PBE+D3(BJ) predicts that tetragonal TiOS (No. 115) has a mass density of 3.055 g cm⁻³, a mean NN distance of 2.056 Å, a lattice constant a of 3.363 Å, a length of lattice vector c of 9.223 Å and a mean distance d_avg of the 4 nearest atoms from the Ti site of 2.056 Å. PBEsol predicts that tetragonal LiCaMg₂ (No. 123) (+3.6% (001) biaxial strain) has a frequency of the lowest Γ-point optical mode (negative values denote imaginary frequencies) of 155.0 cm-1. LDA predicts that Cd3HgSe2Te2 (Pmm2) (-3% biaxial strain in the (001) plane) has a lattice constant a of 4.291 Å, a b of 4.295 Å, a length of lattice vector c of 12.92 Å, a mass density of 6.632 g cm⁻³, a mean NN distance of 2.668 Å and a shortest Te–neighbor distance in the first coordination shell of 2.750 Å. r²SCAN+rVV10 gives monoclinic GaVS₂Se₂ (No. 6) (remark: doubtful: it includes the strain energy of another functional's geometry) a formation energy from the elements of -0.6 eV per atom.